Calculated properties

We ran r²SCAN on K2H2Te (space group C2/c, no. 15) and found that its formation energy is -0.7 eV/atom. When ScGaAl2N4 (space group Pm, no. 6) is calculated with mBEEF, the formation energy is -1.4 eV/atom. When CaRu2Ge2 (space group I4/mmm, no. 139) is calculated with LDA, the formation energy is -0.5 eV/atom. When beryllium telluride (space group Fm-3m, no. 225) is calculated with MACE-MPA-0 (machine-learned potential), the formation energy is 0.1 eV/atom.